Calculated properties

rev-vdW-DF2 gives Al(C₂H₅)₂Cl on Al/Ir-terminated IrAl(110) a nearest surface Ir distance from adsorbate Al of 2.47 angstrom, a shortest Al-Al bond length at the adsorbate/surface interface of 2.85 angstrom, a nearest surface Ir distance from adsorbate C of 2.24 angstrom, a nearest surface Al distance from adsorbate Cl of 2.53 angstrom, a d_max(Al-C) within the adsorbate of 2.46 angstrom and a length of the longest C-C bond within the adsorbed species of 1.54 angstrom.

rev-vdW-DF2 predicts that AlH3(N(CH3)3) adsorbed on Ir(111) precovered with 11.6 F per nm² (1.03 nm² cell) (remark: it may split as it lands) has a nearest surface Ir distance from adsorbate Al of 2.47 angstrom, a nearest surface Ir distance from adsorbate H of 1.64 angstrom, an Al–N bond length in the adsorbate of 1.92 angstrom, a C–N bond length in the adsorbate of 1.50 angstrom and an Al–H bond length in the adsorbate of 1.92 angstrom.